{"compound": "tetragonal Ca3Mg4Sc", "space_group": "P4/mmm", "system": "barium atom occupying a calcium lattice site (next to 5 Ca, 8 Mg and 1 Sc), 1 in 12", "method": "HSE06", "density of electronic states g(E) within roughly 0.4 eV on either side of the Fermi level [states/eV per atom]": 0.695}
{"compound": "tetragonal ordered W0.5Mo0.5Pd2", "space_group": "P4/mmm", "system": "(110) surface, 7.7 Å film", "method": "r²SCAN", "E_vac − EF [eV]": 4.60}
{"compound": "tetragonal WVO4", "space_group": "P-421m", "system": "niobium atom occupying a tungsten lattice site, 25% Nb", "method": "r²SCAN", "remark": "doubtful: the cells may be in different spin or electronic states, so their differences needn't come from the stated change", "total spin moment ms of the cell [μB]": 11}
{"compound": "orthorhombic Au2InSn", "space_group": "Pmmn", "method": "r²SCAN+SOC", "density of electronic states g(E) within roughly 0.2 eV on either side of the Fermi level [states/eV per atom]": 0.318}
{"compound": "NiGaF6", "space_group": "R-3", "method": "GGA-PBEsol", "length of lattice vector a [Å]": 4.887, "unit-cell parameter c [Å]": 12.98}
{"compound": "WO2Cl2", "space_group": "Cc", "method": "rVV10", "remark": "doubtful", "directionally averaged hole effective mass (harmonic mean) [m_0]": 2.127}
{"compound": "1T-PdSe2", "space_group": "P-3m1", "system": "two-dimensional (2D) nanosheet, 2 layers", "method": "BEEF-vdW", "density of electronic states g(E) within roughly 0.2 eV on either side of the Fermi level [states/eV per atom]": 0.436}
{"compound": "SrAu2AgAl2", "system": "(11-20) film, about 9 Å thick, with Li for the outermost Ag", "method": "GGA-PBEsol", "mean nearest-neighbour (NN) spacing [Å]": 2.692, "z_max − z_min of the atomic positions [Å]": 6.860, "distance from a substituent to the closest unsubstituted atom of the slab [Å]": 2.847}
{"compound": "PtSTe", "space_group": "Pm", "system": "Cl substituting for S (site 3 of 4), 1 in 16", "method": "r²SCAN+D3(BJ)+SOC", "density of electronic states g(E) within roughly 0.4 eV on either side of the Fermi level [states/eV per atom]": 0.319}
{"compound": "hexagonal V2Fe3Si", "space_group": "P63/mmc", "system": "(10-10) surface, 12.0 Å film", "method": "r²SCAN", "remark": "doubtful", "density of electronic states g(E) within roughly 0.2 eV on either side of the Fermi level [states/eV per atom]": 0.786, "spin polarisation of the electronic states near the Fermi level [%]": 5.44, "max. atomic spin moment ms [μB]": 3.131}
{"compound": "Hf6AlN", "space_group": "R-3", "method": "GGA-PBEsol", "lowest zone-center optical phonon frequency (negative if imaginary) [cm^-1]": 61.68}
{"compound": "orthorhombic HfIrRhNi", "space_group": "Pmmm", "system": "neutral nickel-on-iridium antisite, 32-atom cell", "method": "r²SCAN+rVV10", "density of electronic states g(E) within roughly 0.4 eV on either side of the Fermi level [states/eV per atom]": 0.796}
{"compound": "orthorhombic Ca5InSi2", "space_group": "Fmmm", "system": "neutral calcium monovacancy (14-fold site), 32-atom cell", "method": "HSE06", "density of electronic states g(E) within roughly 0.4 eV on either side of the Fermi level [states/eV per atom]": 0.559}
{"compound": "Ca2Mg3Au2Ga", "space_group": "Cm", "system": "neutral Au vacancy (next to 3 Ca, 1 Ga and 5 Mg), 48-atom cell", "method": "r²SCAN", "average outward displacement of the defect's nearest neighbors [Å]": -0.006, "maximum host-atom displacement [Å]": 0.112}
{"compound": "tetragonal CaLa2Zn", "space_group": "P4/mmm", "system": "neutral interstitial lanthanum, 32-atom cell, from the pure elements", "method": "r²SCAN", "remark": "doubtful", "E_f [eV]": 1.27}
{"compound": "trigonal BaCaIrZn6", "space_group": "P3m1", "method": "r²SCAN", "remark": "doubtful: the cell and its end members may not have kept one structure", "ΔH_mix relative to Ca2IrZn6 (P-3m1) and Ba2IrZn6 (P-3m1) [meV per atom]": 46.20}